| formula | space group | method | magnetic moment [μB per atom] |
|---|---|---|---|
| CdCrSe2 | R3m | WC | 1.00 |